Calculated properties

## Sn solute at the Σ9 (221)[1-10] STGB in bcc Mo, 1.12 solutes per nm² of boundary
RPBE results
remark: the same calculation in r2SCAN missed its lab check
segregation energy at the most favorable segregation site, referenced to the lowest-energy bulk Mo site (negative means segregation is favorable): -1.17 eV